tetragonal PdCuAu2 (P4/mmm)
functional: r2SCAN meta-GGA
plasma frequency: 7.07 eV
rms Fermi velocity: 9.97 ×10⁵ m/s
resistivity times mean free path: 10.2 ×10⁻¹⁶ Ω m²
lowest plasma frequency: 6.65 eV
highest plasma frequency: 7.27 eV
resistivity times mean free path along best axis: 9.95 ×10⁻¹⁶ Ω m²

orthorhombic Cu5AlSi (Cmcm)
functional: r2SCAN meta-GGA
plasma frequency: 5.50 eV
rms Fermi velocity: 7.80 ×10⁵ m/s
resistivity times mean free path: 13.6 ×10⁻¹⁶ Ω m²
lowest plasma frequency: 4.87 eV
highest plasma frequency: 5.80 eV
resistivity times mean free path along best axis: 12.4 ×10⁻¹⁶ Ω m²

tetragonal CoNi2Pt (P4/mmm)
functional: r2SCAN meta-GGA
plasma frequency: 6.51 eV
rms Fermi velocity: 4.68 ×10⁵ m/s
resistivity times mean free path: 6.92 ×10⁻¹⁶ Ω m²
lowest plasma frequency: 6.50 eV
highest plasma frequency: 6.51 eV
resistivity times mean free path along best axis: 6.87 ×10⁻¹⁶ Ω m²

TiNiPd3 (C2/m)
functional: r2SCAN meta-GGA
plasma frequency: 3.41 eV
rms Fermi velocity: 3.46 ×10⁵ m/s
resistivity times mean free path: 16.4 ×10⁻¹⁶ Ω m²
lowest plasma frequency: 3.01 eV
highest plasma frequency: 3.86 eV
resistivity times mean free path along best axis: 13.6 ×10⁻¹⁶ Ω m²

Hf2TiNi3PdAs4 (Pm)
functional: r2SCAN meta-GGA
plasma frequency: 0.85 eV
rms Fermi velocity: 2.19 ×10⁵ m/s
resistivity times mean free path: 160 ×10⁻¹⁶ Ω m²
lowest plasma frequency: 0.56 eV
highest plasma frequency: 1.12 eV
resistivity times mean free path along best axis: 94.6 ×10⁻¹⁶ Ω m²

tetragonal Sc2Ni9Cu (P4/mmm)
functional: r2SCAN meta-GGA
plasma frequency: 3.60 eV
rms Fermi velocity: 2.59 ×10⁵ m/s
resistivity times mean free path: 12.8 ×10⁻¹⁶ Ω m²
lowest plasma frequency: 2.52 eV
highest plasma frequency: 4.03 eV
resistivity times mean free path along best axis: 10.3 ×10⁻¹⁶ Ω m²

tetragonal BaFe2P2 (I4/mmm)
functional: r2SCAN meta-GGA
plasma frequency: 1.31 eV
rms Fermi velocity: 3.19 ×10⁵ m/s
resistivity times mean free path: 97.0 ×10⁻¹⁶ Ω m²
lowest plasma frequency: 1.31 eV
highest plasma frequency: 1.31 eV
resistivity times mean free path along best axis: 93.9 ×10⁻¹⁶ Ω m²

rhombohedral ZrNb3Fe8 (R3m)
functional: r2SCAN meta-GGA
plasma frequency: 3.13 eV
rms Fermi velocity: 2.41 ×10⁵ m/s
resistivity times mean free path: 14.1 ×10⁻¹⁶ Ω m²
lowest plasma frequency: 2.85 eV
highest plasma frequency: 3.26 eV
resistivity times mean free path along best axis: 12.8 ×10⁻¹⁶ Ω m²

hexagonal SrAgZn (P-6m2)
functional: r2SCAN meta-GGA
plasma frequency: 5.58 eV
rms Fermi velocity: 7.30 ×10⁵ m/s
resistivity times mean free path: 13.3 ×10⁻¹⁶ Ω m²
lowest plasma frequency: 4.54 eV
highest plasma frequency: 6.03 eV
resistivity times mean free path along best axis: 12.0 ×10⁻¹⁶ Ω m²

monoclinic TaCoIr (C2/m)
functional: r2SCAN meta-GGA
plasma frequency: 3.39 eV
rms Fermi velocity: 3.69 ×10⁵ m/s
resistivity times mean free path: 17.8 ×10⁻¹⁶ Ω m²
lowest plasma frequency: 3.16 eV
highest plasma frequency: 3.72 eV
resistivity times mean free path along best axis: 15.3 ×10⁻¹⁶ Ω m²

tetragonal Ti4Fe3Cu (P4/mmm)
functional: r2SCAN meta-GGA
plasma frequency: 4.16 eV
rms Fermi velocity: 3.53 ×10⁵ m/s
resistivity times mean free path: 11.4 ×10⁻¹⁶ Ω m²
lowest plasma frequency: 3.70 eV
highest plasma frequency: 4.37 eV
resistivity times mean free path along best axis: 10.1 ×10⁻¹⁶ Ω m²

cubic RuIrGa2 (Fm-3m)
functional: r2SCAN meta-GGA
plasma frequency: 6.75 eV
rms Fermi velocity: 10.1 ×10⁵ m/s
resistivity times mean free path: 10.9 ×10⁻¹⁶ Ω m²

YbMgF4 (C2/c)
functional: r2SCAN meta-GGA
plasma frequency: 0.85 eV
rms Fermi velocity: 1.32 ×10⁵ m/s
resistivity times mean free path: 240 ×10⁻¹⁶ Ω m²
lowest plasma frequency: 0.84 eV
highest plasma frequency: 0.86 eV
resistivity times mean free path along best axis: 229 ×10⁻¹⁶ Ω m²

tetragonal La2Pt4Al3Ge (P-4m2)
functional: r2SCAN meta-GGA
plasma frequency: 4.30 eV
rms Fermi velocity: 5.11 ×10⁵ m/s
resistivity times mean free path: 14.2 ×10⁻¹⁶ Ω m²
lowest plasma frequency: 2.53 eV
highest plasma frequency: 4.95 eV
resistivity times mean free path along best axis: 10.9 ×10⁻¹⁶ Ω m²

monoclinic Sr4NiRh2C5 (C2/m)
functional: r2SCAN meta-GGA
plasma frequency: 1.80 eV
rms Fermi velocity: 2.38 ×10⁵ m/s
resistivity times mean free path: 41.6 ×10⁻¹⁶ Ω m²
lowest plasma frequency: 0.65 eV
highest plasma frequency: 2.61 eV
resistivity times mean free path along best axis: 21.6 ×10⁻¹⁶ Ω m²

Ca2Pt2Si3 (Cmcm)
functional: r2SCAN meta-GGA
plasma frequency: 3.11 eV
rms Fermi velocity: 5.16 ×10⁵ m/s
resistivity times mean free path: 27.1 ×10⁻¹⁶ Ω m²
lowest plasma frequency: 2.57 eV
highest plasma frequency: 3.62 eV
resistivity times mean free path along best axis: 20.1 ×10⁻¹⁶ Ω m²

Ti2O (Cmcm)
functional: r2SCAN meta-GGA
plasma frequency: 3.11 eV
rms Fermi velocity: 3.63 ×10⁵ m/s
resistivity times mean free path: 19.9 ×10⁻¹⁶ Ω m²
lowest plasma frequency: 2.16 eV
highest plasma frequency: 3.63 eV
resistivity times mean free path along best axis: 16.1 ×10⁻¹⁶ Ω m²

BaCaPd2 (R-3m)
functional: r2SCAN meta-GGA
plasma frequency: 2.21 eV
rms Fermi velocity: 4.91 ×10⁵ m/s
resistivity times mean free path: 52.0 ×10⁻¹⁶ Ω m²
lowest plasma frequency: 2.10 eV
highest plasma frequency: 2.42 eV
resistivity times mean free path along best axis: 42.1 ×10⁻¹⁶ Ω m²

tetragonal Sr4LaZn5 (P4/mmm)
functional: r2SCAN meta-GGA
plasma frequency: 3.98 eV
rms Fermi velocity: 5.15 ×10⁵ m/s
resistivity times mean free path: 17.1 ×10⁻¹⁶ Ω m²
lowest plasma frequency: 3.24 eV
highest plasma frequency: 4.30 eV
resistivity times mean free path along best axis: 14.7 ×10⁻¹⁶ Ω m²

monoclinic Ag4Au3Ga2 (C2/m)
functional: r2SCAN meta-GGA
plasma frequency: 6.65 eV
rms Fermi velocity: 10.7 ×10⁵ m/s
resistivity times mean free path: 12.5 ×10⁻¹⁶ Ω m²
lowest plasma frequency: 6.21 eV
highest plasma frequency: 6.94 eV
resistivity times mean free path along best axis: 11.2 ×10⁻¹⁶ Ω m²

Hf3Cr2Ga6 (Pmmn)
functional: r2SCAN meta-GGA
plasma frequency: 1.98 eV
rms Fermi velocity: 2.25 ×10⁵ m/s
resistivity times mean free path: 30.5 ×10⁻¹⁶ Ω m²
lowest plasma frequency: 1.85 eV
highest plasma frequency: 2.10 eV
resistivity times mean free path along best axis: 25.6 ×10⁻¹⁶ Ω m²

LaTe2 (Pma2)
functional: r2SCAN+rVV10
plasma frequency: 1.15 eV
rms Fermi velocity: 4.13 ×10⁵ m/s
resistivity times mean free path: 177 ×10⁻¹⁶ Ω m²
lowest plasma frequency: 0.36 eV
highest plasma frequency: 1.58 eV
resistivity times mean free path along best axis: 101 ×10⁻¹⁶ Ω m²

monoclinic Ni2InGe (P21/m)
functional: r2SCAN meta-GGA
plasma frequency: 5.99 eV
rms Fermi velocity: 7.33 ×10⁵ m/s
resistivity times mean free path: 10.6 ×10⁻¹⁶ Ω m²
lowest plasma frequency: 4.93 eV
highest plasma frequency: 7.23 eV
resistivity times mean free path along best axis: 7.38 ×10⁻¹⁶ Ω m²

V2PTe2 (R-3m)
functional: r2SCAN+rVV10
plasma frequency: 1.65 eV
rms Fermi velocity: 2.38 ×10⁵ m/s
resistivity times mean free path: 46.0 ×10⁻¹⁶ Ω m²
lowest plasma frequency: 0.68 eV
highest plasma frequency: 1.96 eV
resistivity times mean free path along best axis: 33.1 ×10⁻¹⁶ Ω m²

monoclinic La2ZnGa2 (C2/m)
functional: r2SCAN meta-GGA
plasma frequency: 2.19 eV
rms Fermi velocity: 2.85 ×10⁵ m/s
resistivity times mean free path: 33.4 ×10⁻¹⁶ Ω m²
lowest plasma frequency: 2.07 eV
highest plasma frequency: 2.30 eV
resistivity times mean free path along best axis: 31.1 ×10⁻¹⁶ Ω m²

hexagonal Ba4SrAl5Sn (P-6m2)
functional: r2SCAN meta-GGA
plasma frequency: 2.25 eV
rms Fermi velocity: 5.62 ×10⁵ m/s
resistivity times mean free path: 58.6 ×10⁻¹⁶ Ω m²
lowest plasma frequency: 1.79 eV
highest plasma frequency: 2.45 eV
resistivity times mean free path along best axis: 51.2 ×10⁻¹⁶ Ω m²

tetragonal Nb4FeNi (P4/mcc)
functional: r2SCAN meta-GGA
plasma frequency: 3.07 eV
rms Fermi velocity: 2.48 ×10⁵ m/s
resistivity times mean free path: 14.4 ×10⁻¹⁶ Ω m²
lowest plasma frequency: 2.98 eV
highest plasma frequency: 3.25 eV
resistivity times mean free path along best axis: 12.9 ×10⁻¹⁶ Ω m²

orthorhombic Ba8InGa2 (Imm2)
functional: r2SCAN meta-GGA
plasma frequency: 1.21 eV
rms Fermi velocity: 1.97 ×10⁵ m/s
resistivity times mean free path: 71.1 ×10⁻¹⁶ Ω m²
lowest plasma frequency: 1.07 eV
highest plasma frequency: 1.35 eV
resistivity times mean free path along best axis: 60.9 ×10⁻¹⁶ Ω m²

tetragonal VNiRh6 (I4/mmm)
functional: r2SCAN meta-GGA
plasma frequency: 5.50 eV
rms Fermi velocity: 3.68 ×10⁵ m/s
resistivity times mean free path: 6.68 ×10⁻¹⁶ Ω m²
lowest plasma frequency: 3.74 eV
highest plasma frequency: 6.19 eV
resistivity times mean free path along best axis: 5.38 ×10⁻¹⁶ Ω m²

monoclinic SrRhPdBi2 (P21/m)
functional: r2SCAN+rVV10
plasma frequency: 4.00 eV
rms Fermi velocity: 5.13 ×10⁵ m/s
resistivity times mean free path: 16.7 ×10⁻¹⁶ Ω m²
lowest plasma frequency: 2.93 eV
highest plasma frequency: 4.47 eV
resistivity times mean free path along best axis: 13.4 ×10⁻¹⁶ Ω m²

Zr2CoB6 (Pbam)
functional: r2SCAN meta-GGA
plasma frequency: 1.71 eV
rms Fermi velocity: 2.58 ×10⁵ m/s
resistivity times mean free path: 46.1 ×10⁻¹⁶ Ω m²
lowest plasma frequency: 1.51 eV
highest plasma frequency: 2.00 eV
resistivity times mean free path along best axis: 33.9 ×10⁻¹⁶ Ω m²

monoclinic Sc6Pd2S (P21/c)
functional: r2SCAN meta-GGA
plasma frequency: 1.58 eV
rms Fermi velocity: 1.45 ×10⁵ m/s
resistivity times mean free path: 31.5 ×10⁻¹⁶ Ω m²
lowest plasma frequency: 1.41 eV
highest plasma frequency: 1.71 eV
resistivity times mean free path along best axis: 27.5 ×10⁻¹⁶ Ω m²